Formula, Space group, Method, Formation energy [eV/atom]
tristrontium dibismuthide, #148, PET-OMat-S (machine-learned potential), -0.89